DFT results

When [TaO(C3H2O4)(OH)3]2- in aqueous media (distorted octahedral, singlet, ligand bound by 2 carboxyl O; ligand, in any protonation state: malonate) is calculated with ωB97M-V/SMD//B3LYP-D4 with no outer waters, the HOMO energy is -9.802 eV, the LUMO energy (may be a diffuse state) is 0.892 eV, the continuum solvation energy is -798.2 kJ/mol and the dipole moment (about the center of mass) is 4.90 D.
When [Y(HSO4)(H2O)8]²⁺(aq) (tricapped trigonal prismatic, singlet, ligand bound by 1 sulfuryl O, protonated at sulfuryl O; ligand, in any protonation state: sulfate) is calculated with ωB97M-V/SMD//B3LYP-D4 with no outer waters, the HOMO energy is -10.852 eV, the LUMO energy (may be a diffuse state) is 0.294 eV, the continuum solvation energy is -1094.8 kJ/mol and the dipole moment (about the center of mass) is 29.52 D.
We ran ωB97M-V/SMD//B3LYP-D4 with no outer waters on the tetracation [Ru(NH3)5(H2O)2]⁴⁺ in an aqueous medium (capped trigonal prismatic, singlet) and found that its HOMO energy is -11.672 eV, its LUMO energy (may be a diffuse state) is -1.562 eV, its continuum solvation energy is -3223.0 kJ/mol and its dipole moment (about the center of mass) is 3.65 D.
We ran ωB97M-V/SMD//B3LYP-D4 with no outer waters on [Y(C6H6O7)(H2O)5]+ in water (square antiprismatic, singlet, ligand bound by 1 alcohol OH and 2 carboxyl O, protonated at carboxyl O and coordinated alcohol O; ligand, in any protonation state: citrate) and found that its HOMO energy is -10.059 eV, its LUMO energy (may be a diffuse state) is 0.427 eV, its continuum solvation energy is -552.9 kJ/mol and its dipole moment (about the center of mass) is 28.39 D.
When [V(C6H4O2)(H2O)4]+ in water (octahedral, triplet, ligand bound by 2 phenolic O; ligand, in any protonation state: catecholate) is calculated with ωB97M-V/SMD//B3LYP-D4 with no outer waters, the HOMO energy is -7.772 eV, the LUMO energy (may be a diffuse state) is -0.124 eV, the continuum solvation energy is -372.7 kJ/mol and the dipole moment (about the center of mass) is 16.99 D.
When [V(C2H6O7P2)(H2O)4]+ in water (octahedral, triplet, ligand bound by 2 phosphoryl O, protonated at alcohol O and phosphoryl O ×2; ligand, in any protonation state: 1-hydroxyethane-1,1-diphosphonate) is calculated with ωB97M-V/SMD//B3LYP-D4 with no outer waters, the HOMO energy is -10.070 eV, the LUMO energy (may be a diffuse state) is -0.700 eV, the continuum solvation energy is -437.4 kJ/mol and the dipole moment (about the center of mass) is 21.41 D.
When aqueous [Ta(C4H3O6)(OH)4]²⁻ (distorted octahedral, singlet, ligand bound by 1 alcohol O and 1 carboxyl O, protonated at alcohol O; ligand, in any protonation state: L-tartrate) is calculated with ωB97M-V/SMD//B3LYP-D4 with no outer waters, the HOMO energy is -9.618 eV, the LUMO energy (may be a diffuse state) is 0.846 eV, the continuum solvation energy is -766.2 kJ/mol and the dipole moment (about the center of mass) is 13.78 D.
When the water-solvated [NbO(C2H4NO2)(C2H5NO2)(OH)2] complex (distorted octahedral, singlet, ligand bound by 1 amine N and 2 carboxyl O, protonated at amine N; ligand, in any protonation state: glycinate) is calculated with ωB97M-V/SMD//B3LYP-D4 with no outer waters, the HOMO energy is -10.350 eV, the LUMO energy (may be a diffuse state) is 0.739 eV, the continuum solvation energy is -269.0 kJ/mol and the dipole moment is 25.27 D.
We ran ωB97M-V/SMD//B3LYP-D4 with no outer waters on aqueous [CrO3(C2H4O2)] (tetrahedral, singlet, ligand bound by 1 carboxyl O, protonated at carboxyl O; ligand, in any protonation state: acetate) and found that its HOMO energy is -11.101 eV, its LUMO energy (may be a diffuse state) is -1.084 eV, its continuum solvation energy is -71.4 kJ/mol and its dipole moment is 10.32 D.
We ran ωB97M-V/SMD//B3LYP-D4 with no outer waters on aqueous [Ba(C2H4NO2)(H2O)8]⁺ (capped square antiprismatic, singlet, ligand bound by 1 carboxyl O; ligand, in any protonation state: glycinate) and found that its HOMO energy is -9.744 eV, its LUMO energy (may be a diffuse state) is 0.272 eV, its continuum solvation energy is -352.5 kJ/mol and its dipole moment (about the center of mass) is 16.18 D.
When the water-solvated [Pb(C2H3O2)2(H2O)] complex (roughly square pyramidal, singlet, ligand bound by 4 carboxyl O; ligand, in any protonation state: acetate) is calculated with ωB97M-V/SMD//B3LYP-D4 with no outer waters, the HOMO energy is -9.737 eV, the LUMO energy (may be a diffuse state) is 0.706 eV, the continuum solvation energy is -120.4 kJ/mol and the dipole moment is 7.83 D.